First-principles data

gaseous IrOBr4, name: tetrabromooxoiridium by PBE0-D3(BJ)//ωB97X-D3(BJ) (remark: not checked against measurements; lacks the spin-orbit correction) → vertical ionization energy 9.61 eV